First-principles data

LAK on r²SCAN geometries predicts that an O atom (bonded to 1 In and 2 Ga; 3.95 Å from the defect) at interstitial H (charge +1; as a hydroxyl; nearest metals Zn at 2.5 Å, Ga at 2.5 Å, In at 2.6 Å, In at 3.4 Å and In at 3.4 Å) in amorphous InGaZnO4 (remark: such values missed their lab check; a learned potential made the glass) has a quadrupole coupling C_Q of ¹⁷O of 4.92 MHz.